Computed values

compound & functional & remark & result \\
\hline
S₄₉Ge₃₀Te₂₁ glass & r2SCAN with HSE06's shift & a learned potential made the glass; this method failed a lab check: Tauc gap, between like materials & computed optical band gap (Tauc) 1.35 eV \\
amorphous Si83B17 oxynitride with 81% N & r2SCAN with HSE06's shift & a learned potential made the glass & computed optical band gap (Tauc) 4.52 eV; refractive index at 633 nm 1.949 \\
amorphous Ga30Si30W20Zn20 oxide & r2SCAN with HSE06's shift & a learned potential made the glass & computed optical band gap (Tauc) 4.58 eV; refractive index at 633 nm 1.701 \\
Si₀.₅₄Al₀.₂₄Y₀.₂₂O₁.₃₃N₀.₂₉ glass & r2SCAN with HSE06's shift & a learned potential made the glass & computed optical band gap (Tauc) 5.36 eV; refractive index at 633 nm 1.733 \\
HfO₂-doped ZrO₂ glass (5 mol% HfO₂) & r2SCAN with HSE06's shift & a learned potential made the glass & computed optical band gap (Tauc) 5.06 eV; refractive index at 633 nm 2.199 \\
amorphous Si73B27 oxynitride with 25% N & r2SCAN with HSE06's shift & a learned potential made the glass & computed optical band gap (Tauc) 5.79 eV; refractive index at 633 nm 1.589 \\
PbO–Bi₂O₃–Al₂O₃–TeO₂ glass (53.8 mol% PbO, 11.7 mol% Bi₂O₃, 5.3 mol% Al₂O₃, 29.2 mol% TeO₂) & r2SCAN with HSE06's shift & a learned potential made the glass & computed optical band gap (Tauc) 3.16 eV; refractive index at 633 nm 2.261 \\
SiO₀.₄₃N₁.₀₅ glass & r2SCAN with HSE06's shift & a learned potential made the glass & computed optical band gap (Tauc) 4.92 eV; refractive index at 633 nm 1.897 \\
Al₂O₃-B₂O₃ glass (molar ratio 54:46) & r2SCAN with HSE06's shift & a learned potential made the glass & computed optical band gap (Tauc) 6.49 eV; refractive index at 633 nm 1.570 \\
Ga₂₀Ge₅₀S₃₀ glass & r2SCAN with HSE06's shift & a learned potential made the glass; this method failed a lab check: Tauc gap, between like materials & computed optical band gap (Tauc) 0.740 eV \\
Si₀.₈₆B₀.₁₄O₁.₄₃N₀.₃₃ glass & r2SCAN with HSE06's shift & a learned potential made the glass & computed optical band gap (Tauc) 4.83 eV; refractive index at 633 nm 1.560 \\
amorphous Zr50Ti33Bi17 oxide & r2SCAN with HSE06's shift & a learned potential made the glass & computed optical band gap (Tauc) 4.02 eV \\
Te₃₈Se₃₅Ge₂₇ glass & r2SCAN with HSE06's shift & a learned potential made the glass; this method failed a lab check: Tauc gap, between like materials & computed optical band gap (Tauc) 0.914 eV \\
La₀.₅Zr₀.₃₁Hf₀.₁₉O₁.₆₂N₀.₀₉ glass & r2SCAN with HSE06's shift & a learned potential made the glass & computed optical band gap (Tauc) 4.20 eV; refractive index at 633 nm 2.137 \\
amorphous P15Si15Te50S20 & r2SCAN with HSE06's shift & a learned potential made the glass; this method failed a lab check: Tauc gap, between like materials & computed optical band gap (Tauc) 0.842 eV \\
Al₀.₃₆B₀.₃₁Mg₀.₁₇Zr₀.₁₆O₁.₃₂N₀.₁₂ glass & r2SCAN with HSE06's shift & a learned potential made the glass & computed optical band gap (Tauc) 5.04 eV; refractive index at 633 nm 1.760 \\
Te₆₇Sb₁₉Ge₁₄ glass & r2SCAN with HSE06's shift & a learned potential made the glass; this method failed a lab check: Tauc gap, between like materials & computed optical band gap (Tauc) 0.526 eV \\
SiO₂–K₂O–GeO₂–MgO glass (70.7 mol% SiO₂, 8.7 mol% K₂O, 10.9 mol% GeO₂, 9.8 mol% MgO) & r2SCAN with HSE06's shift & a learned potential made the glass & computed optical band gap (Tauc) 5.67 eV; refractive index at 633 nm 1.506 \\
Si₀.₅₇Al₀.₃Y₀.₁₃O₁.₀₉N₀.₄₇ glass & r2SCAN with HSE06's shift & a learned potential made the glass & computed optical band gap (Tauc) 5.08 eV; refractive index at 633 nm 1.773 \\
amorphous Ti70Bi30 oxide & r2SCAN with HSE06's shift & a learned potential made the glass & computed optical band gap (Tauc) 3.67 eV; refractive index at 633 nm 2.419 \\
As₄₀Se₆₀ glass & r2SCAN with HSE06's shift & a learned potential made the glass; this method failed a lab check: Tauc gap, between like materials & computed optical band gap (Tauc) 1.57 eV \\
Se₄₅Ga₂₈Ge₂₂Sb₅ glass & r2SCAN with HSE06's shift & a learned potential made the glass; this method failed a lab check: Tauc gap, between like materials & computed optical band gap (Tauc) 0.834 eV \\
TiO₂-PbO glass (molar ratio 90:10) & r2SCAN with HSE06's shift & a learned potential made the glass & computed optical band gap (Tauc) 3.92 eV; refractive index at 633 nm 2.432 \\
amorphous As30Ge18Te52 & r2SCAN with HSE06's shift & a learned potential made the glass; this method failed a lab check: Tauc gap, between like materials & computed optical band gap (Tauc) 0.723 eV \\